First-principles data

ionizing collision of an electron with a free AlOCl2 molecule producing AlOCl + Cl⁺ + 2e
functional: r2SCAN-D4//ωB97X-D3(BJ)
remark: not checked against measurements
thermochemical threshold at 0 K: 16.40 eV

the reaction Al(CH3)3* + RhCl(CO)2* → Al(CH3)3Cl* + Rh(CO)2* on Al/Rh-terminated RhAl(110)
functional: harmonic transition-state theory on rev-vdW-DF2
remark: this method missed its lab check on barriers
log10 k_fwd (s⁻¹ per site, unit coverages) at 200 °C: 9.8
log10 k_fwd (s⁻¹ per site, unit coverages) at 300 °C: 10.3
log10 k_fwd (s⁻¹ per site, unit coverages) at 400 °C: 10.7

amorphous phase of In-Ga-Zn-O with 3:1:1 cation stoichiometry, Zn atom (bonded to 5 O; 2.21 Å from the defect) at an O vacancy (charge +2; the missing O was bonded to 2 In and 2 Zn; nearest metals Zn at 2.2 Å, In at 2.4 Å, In at 2.5 Å, Zn at 2.7 Å and Ga at 3.4 Å)
functional: r2SCAN
remark: not checked against measurements; a learned potential made the glass; without the cell's charged background, about 0.2 eV higher per unit of positive charge; with the core hole its sign may differ
initial-state zinc 1s core-electron binding energy minus its mean value in the film without defects: 0.53 eV
defect-induced initial-state shift in the Zn 1s binding energy of the same atom: 0.32 eV

full-Heusler LiRhGa2
functional: RPBE + Boltzmann transport with electron-phonon scattering
remark: the same calculation in r2SCAN missed its lab check
intrinsic (phonon-limited) resistivity ρ at 295 K: 21.3 micro-ohm cm
carrier mean free path of the electrons at 295 K, as the ρλ product over the electron-phonon resistivity: 3.80 nm

gaseous SnF2Br, name: bromodifluorotin
functional: r2SCAN-D4//ωB97X-D3(BJ)
remark: not checked against measurements
vertical ionization potential: 10.18 eV
adiabatic ionization potential: 9.38 eV
EA_v: 3.25 eV
electron affinity (adiabatic): 3.94 eV
vertical detachment energy of the anion: 4.28 eV

cleavage of the Si-O bond in the hydrogen silsesquioxane model cluster SiH3-OSiH3 by aqueous OH⁻, with 3 extra explicit water molecules and 1 M etchant, via an associative route
functional: PBE0-D3(BJ)/SMD//B3LYP-D4
remark: this method missed its lab check
Gibbs free energy of the reactant complex relative to the separated reactants at 25 °C: 37.1 kJ mol⁻¹
G(adduct intermediate) − G(separated reactants) at 25 °C: 8.5 kJ mol⁻¹
Gibbs free energy change ΔG on going from the separated reactants to the second TS (Si–O scission) at 25 °C: 24.2 kJ mol⁻¹
ΔG(separated reactants → product complex) at 25 °C: -8.5 kJ mol⁻¹

InGaZnO4 (amorphous, low density, 5.53 g/cm³), O atom (of a hydroxyl; neighbours Ga at 2.12 Å (which has 5 O), In at 2.23 Å (6 O), In at 2.27 Å (5 O); H at 0.964 Å; 0.96 Å from the defect) at interstitial H (charge +1; as a hydroxyl; nearest metals In at 2.6 Å, Ga at 2.6 Å, In at 3.0 Å, Ga at 3.0 Å and Zn at 3.5 Å), broadened by 1 eV, energy scale aligned to the experimental peak of ZnO
functional: r2SCAN with half a core hole
remark: such values missed their lab check; a learned potential made the glass; includes a lasting rearrangement of the glass
O K-edge absorption onset at a cross section of 0.25 Mb: 533.57 eV
normalized first moment of the O K-edge XAS spectrum over 528–548 eV: 540.13 eV
O K-edge XANES peak energy (peak 1 of 3): 536.0 eV
absorption peak position E_peak at the O K edge (peak 2 of 3): 539.1 eV
O K-edge absorption peak energy (3rd of 3 peaks): 541.9 eV

Si(100)-(2×1):H with one H per dimer atom, reaction [C4H9O3P]H* + Hf(NMe2)4 → [C4H9O3P]Hf(NMe2)3* + HNMe2 (Hf(NMe2)4 = tetrakis(dimethylamido)hafnium) at a full inhibitor layer of butylphosphonic acid (bound by BuPO3H2 + H* → PC4H10O3* + H2; 5.1 per nm²), less one molecule per cell,, slab cell with a surface area of 1.18 nm²
functional: r2SCAN+rVV10
r‡(H–N) for the reacting atoms: 1.38 Å
r‡(Hf–O) for the reacting atoms: 3.56 Å
r‡(O–H) for the reacting atoms: 1.18 Å
r‡(Hf–N) for the reacting atoms: 2.16 Å

gaseous CHClBr2⁻, doublet, in loosely held pieces, anion of: dibromochloromethane
functional: ωB97X-D3(BJ)
Hirshfeld charge of the carbon atom: -0.11 e
Hirshfeld charge of the hydrogen atom: 0.04 e
Hirshfeld charge of the chlorine atom: -0.05 e
least positive Hirshfeld charge at a single Br center: -0.82 e
most positive Hirshfeld charge on a single Br atom: -0.05 e
Hirshfeld spin population on the C atom: 0.67

gaseous MnBr, name: manganese monobromide
functional: CCSD(T)//ωB97X-D3(BJ)
remark: not checked against measurements
vertical ionization potential: 7.92 eV
adiabatic ionization potential: 7.80 eV
EA_v: 1.41 eV
electron affinity (adiabatic): 1.49 eV
vertical detachment energy of the anion: 1.62 eV

second intermediate in the aqueous cleavage of the Ge-O bond of GeCl3-OGeH3 (a cluster model of GeO2) by water, 3 further explicit waters, in pure water, associative path; at this point: adduct
functional: B3LYP-D4/C-PCM
Ge–O distance to the leaving group: 1.790 Å

clean Ru(0001), reaction Ta(NMe2)5 → C10H29N5Ta* + H* (by C-H scission; Ta(NMe2)5 = pentakis(dimethylamido)tantalum) at a full inhibitor layer of acetylacetone (enol) (bound by Hacac → C5H7O2* + ½ H2; 2.5 per nm²), slab cell with a surface area of 1.57 nm²
functional: optB88-vdW//r2SCAN+rVV10
remark: not checked against measurements; a product has no bond to the surface, and might desorb
reaction energy from the separated reactants to the adsorbed products: -0.27 eV

SO2 adsorbed on the α-cristobalite SiO2 (101) surface (4.9 single silanols nm⁻²), undissociated, 0.61 molecules/nm²
functional: r2SCAN+rVV10
Bader net charge on the adsorbed molecule or its fragments: -0.03 e
adsorption-induced change in vacuum level, ΔE_vac: -0.26 eV

solid Ru(C11H16)(acac)2 (C11H16 has SMILES CC1=CCC2CC1CC=C2C), crystal of discrete molecules packed in C2/c, 4 f.u. in the primitive cell
functional: rev-vdW-DF2
density: 1.521 g/cm^3
unique-axis cell parameter: 10.133 Å

Ir [#225], freestanding (110) thin film (t = 0.68 nm), 5-atomic-layer slab, ordered O adsorption on the top side at a coverage of 9.5 × 10¹⁴ atoms/cm², conduction along [1-10] at 300 K
functional: r2SCAN
remark: not checked against measurements
ballistic conductance per unit width at E − EF = -0.2 eV: 10.2 G₀/nm
ballistic conductance per unit width at E − EF = -0.1 eV: 10.1 G₀/nm
ballistic conductance per unit width at E − EF = +0.1 eV: 11.8 G₀/nm
ballistic conductance per unit width at E − EF = +0.2 eV: 14.2 G₀/nm

HfO2 in the tetragonal P42/nmc phase, no applied stress or strain
functional: LDA
remark: the same calculation in r2SCAN+rVV10 missed its lab check
energy relative to the polar orthorhombic Pca2_1 phase: 68.3 meV per formula unit

the reaction CH* → C* + H* on Si-terminated C54-TiSi2(111)
functional: rev-vdW-DF2
remark: this method missed its lab check
activation barrier relative to the adsorbed reactant: 1.12 eV

Al on a Ni site at the Σ7 (321)[-111] symmetric tilt grain boundary of CsCl-structured NiAl, one antisite atom per 0.92 nm²
functional: PBEsol
remark: not checked against measurements
segregation energy at the free surface minus that at the interface per antisite atom (both negative if bound), for the most stable site on either fracture surface: -0.49 eV

surface reaction MoF5* + Al* ⟶ MoF4* + AlF* on the Mo(110) slab
functional: rev-vdW-DF2
remark: this method puts whole depositions too far uphill
reaction energy at infinite separation of the adsorbed species: -1.30 eV

amorphous phase of Si4O5N2, reaction Si-N + NH3 → Si-NH2 + H-N of one molecule with one Si-N bond, at one 1.71 Å bond picked as typical, with the attacked Si bonded to 1 O and 3 N, and the leaving N to 3 Si at angles of 113° and 119° to the bond, with the molecule beside it, before it reacts
functional: r2SCAN+rVV10
remark: a learned potential made the glass; other bonds change too
Si–N distance for the scissile bond (attacked to departing atom): 1.71 Å
distance of the molecule's nitrogen atom from the attacked silicon atom: 3.80 Å
separation of the migrating hydrogen from the molecule-derived nitrogen: 1.02 Å
N(leaving)–H(transferred) distance: 4.77 Å

rock-salt MgO with 12 Be for Mg in 16 formula units, lowest arrangement found, stress-free, space group I4132, pseudocubic axes a ≤ b ≤ c
functional: PBEsol on r2SCAN+rVV10 geometries
remark: this method missed its lab check; the rock-salt cell is probably only metastable; the structure is a saddle, not a minimum
ε∞,aa: 3.59
b-axis optical permittivity: 3.59
optical dielectric constant along the c axis: 3.59

bare MgO (100) substrate, surface Mg atom (bonded to 5 O, and to S of the adsorbate; 0.1 Å above the adsorbate-free surface's top heavy atom) beside reacted H2S (split into SH (on Mg) and H (on O)), adsorbed at an areal density of 0.71/nm²
functional: r2SCAN ΔSCF on r2SCAN+rVV10 geometries
remark: its lab check passed, but had no case like this; other products may be lower
magnesium 2p3/2 core-electron binding energy shift (ΔCEBE) from the same level in the substrate: 0.55 eV
Mg 2p3/2 BE shift from the substrate line (initial-state part only): 0.43 eV
relaxation contribution to the Mg 2p3/2 chemical shift with respect to the substrate peak: 0.12 eV

P42/nmc tetragonal Hf0.5Zr0.5O2, Be on 9.38% of cation sites, compensating O vacancies on 4.69% of O sites, fully relaxed, single Zr15Hf14Be3O61 SQS
functional: r2SCAN+rVV10
remark: this method missed its lab check
energy relative to the polar orthorhombic Pca2_1 phase: -70.1 meV per formula unit

Au [#225], suspended 0.57 nm diameter [100]-oriented nanowire, 6 atoms/cell, 300 K, I ∥ wire axis
functional: RPBE on rescaled r2SCAN geometries
remark: not checked against measurements; partly reconstructed from the ideal cut
ballistic conductance: 3.00 G₀
ballistic conductance per unit area: 0.879 ×10¹⁵ S/m²
ballistic conductance per unit area relative to bulk: 1.05
relative conductivity σ/σ_bulk (constant-τ approximation, same τ for both): 1.07